crystal; space group; case; functional; remark; result
tetragonal UMn2Ge2; I4/mmm; +3.6% biaxial strain in the (001) plane, other dimensions held; r2SCAN; doubtful; "elastic strain energy 24.59 meV atom⁻¹; average in-plane stress (tensile positive) 5.664 GPa"
orthorhombic Mg12Ag2AlGa; Cmmm; +0.5% biaxial strain in the (001) plane; PBEsol; -; volume per atom 20.5 Å³/atom
rhombohedral VTiCN; R3m; -; r2SCAN; -; ΔE_f -1.23 eV/atom
monoclinic SnSi3C2Ge2; Cm; at 1.5 GPa; LDA; -; volume per atom 15.5 Å³/atom